formula & symmetry & system & method & remark & total (electronic + ionic) dielectric constant & experimental value \\
\hline
B3 AlP & - & on the lattice of GaP & GGA-PBEsol & - & 10.4 & unstrained AlP (F-43m): static permittivity = 9.8 (300 K) \\
tetragonal ordered Sc0.5Ga0.5N & P-4m2 & - & GGA-PBEsol & - & 12.3 & - \\
trigonal ScCuS2 & P3m1 & - & GGA-PBEsol & - & 20.0 & - \\
hexagonal ordered Mg0.5Zn0.5O & P-6m2 & +1.6% uniaxial strain along [0001] & GGA-PBEsol & - & 15.2 & - \\
orthorhombic ordered Ge0.25Si0.75O2 & Cmmm & +0.5% biaxial strain in the (001) plane & GGA-PBEsol & - & 11.9 & - \\
chalcopyrite BeSiAs2 & I-42d & - & GGA-PBEsol & doubtful & 11.9 & - \\
wurtzite GaN & P63mc & +0.75% biaxial strain in the (0001) plane & GGA-PBEsol & - & 10.6 & unstrained GaN (2H, P63mc): static permittivity = 8.9 \\
orthorhombic CaMgAsI & Pmm2 & - & GGA-PBEsol & - & 10.0 & - \\
trigonal InAl5P6 & P3m1 & - & GGA-PBEsol & - & 11.0 & - \\
rhombohedral KNbO3 & - & - & GGA-PBEsol & - & 44.8 & KNbO3 (Amm2): static permittivity = 700 (293 K, approximate value) \\
petedunnite (CaZnSi2O6) & C2/c & - & GGA-PBEsol & - & 9.9 & - \\
monoclinic ScGaO3 & Cm & on the lattice of ScAlO3 & GGA-PBEsol & - & 16.7 & - \\
orthorhombic SrCl2 & Pnnm & - & GGA-PBEsol & - & 7.4 & SrCl2 (Fm-3m): static permittivity = 9.19 (298 K) \\
cubic AlB3P4 & P-43m & +1% uniaxial strain along [111] & GGA-PBEsol & doubtful & 10.5 & - \\
tetragonal ordered K0.4Na0.6F & I4/mmm & - & GGA-PBEsol & - & 12.1 & - \\
tetragonal Zn3SeTe2 & I-4m2 & +2.4% uniaxial strain along [001] & GGA-PBEsol & doubtful & 11.5 & - \\